First-principles data

| Compound | Space group | Case | Functional | Remark | Substitution energy [eV] |
|---|---|---|---|---|---|
| 1T-PtSe2 | P-3m1 | Rh substituting for Pt, 1 in 9 | rev-vdW-DF2 | - | -0.30 |
| hexagonal YCu4Ga6 | P-6m2 | Al_Ga center (12-fold site), 1 in every 18 substituted | PET-MAD-S 1.6 (machine-learned potential) | - | -0.10 |
| monoclinic FeZrBr6 | C2/m | In_Fe center, 1 in every 4 substituted | DFT (LDA) | doubtful: it includes the strain energy of another functional's geometry | -0.90 |
| orthorhombic MgLa4Zn3 | Pmmm | Hf_La center (next to 6 La, 2 Mg and 6 Zn), 1 in every 16 substituted | DFT (PBEsol) | - | 0.84 |
| hexagonal Os2B3 | P63/mmc | Mo_Os center, 1 in every 16 substituted | r²SCAN+SOC | doubtful: it includes the strain energy of another functional's geometry | -0.88 |
| rock-salt TaC | Fm-3m | Zr substituting for Ta, 1 in 27 | DFT (r2SCAN) | - | -0.82 |
| tetragonal In5AlP4As2 | P-4m2 | Sn_In center (next to 4 As), 1 in every 20 substituted | PET-MAD-S 1.6 (machine-learned potential) | - | 0.54 |
| rhombohedral Ta4W3 | R-3m | Zr_Ta center (next to 4 Ta and 4 W), 1 in every 16 substituted | DFT (PBEsol) | - | 0.71 |